At the r2SCAN level, Hf4GaGe (space group I422) shows a calculated band gap of 0.00 eV.
At the r2SCAN level, ordered Mg0.5Zn0.5S (space group P-4m2) (biaxial ε∥ = -1%, (001) plane) shows a calculated band gap of 3.26 eV.
At the HISS level, Ag2SCl6 (space group C2/m) shows a calculated band gap of 3.18 eV.
At the LDA level, Sr2TaNO3 (space group Cmcm) (biaxial ε∥ = -3.6%, (010) plane) shows a calculated band gap of 0.71 eV.
At the HSE06 level, YLaRu2Sn2 (space group P4mm) (on the lattice of CaLaRu2Sn2) shows a calculated band gap of 0.00 eV.
At the ωB97X level, PbWO4 (space group I41/a) (on the lattice of CaWO4) shows a calculated band gap of 8.31 eV. Experiment gives unstrained PbWO4 (scheelite, I41/a) a band gap of 3.9 eV.
At the AM05 level, TiCr2 (space group Fd-3m) (-0.5% uniaxial deformation along [111]) shows a calculated band gap of 0.00 eV.
At the DD-r2SCANH level, ordered Sc0.5Al0.5N (space group P4/mmm) ((001) biaxial strain, ε∥ = +1.6%, ε⊥ = 0) shows a calculated band gap of 1.91 eV.
At the HSEsol level, ordered PbZnSe1.5Te0.5 (space group Cm) shows a calculated band gap of 1.22 eV.
At the WC level, fluorite-type PtSn2 (space group Fm-3m) (+2.4% biaxial strain in the (110) plane) shows a calculated band gap of 0.00 eV.
At the GW (G0W0 from r2SCAN) level, Sc2BiSbSe4Te2 (space group Cm) shows a calculated band gap of 1.32 eV.
According to optB88-vdW, MoW2N6 (space group C222) (at 1.5 GPa) has a calculated band gap of 0.72 eV.
At the optB86b-vdW level, TaNi5 (space group P-62m) (-4.5% uniaxial strain along [0001], other dimensions held) shows a calculated band gap of 0.00 eV.
According to rVV10, BaO4 (space group P2/m) (on the lattice of CaO4) has a calculated band gap of 0.00 eV.
At the M08-SO level, gallium monobromide (space group C2/m) shows a calculated band gap of 2.70 eV.
At the TASK level, B2NP (space group I-42d) (biaxial ε∥ = -2.4%, (001) plane) shows a calculated band gap of 2.55 eV.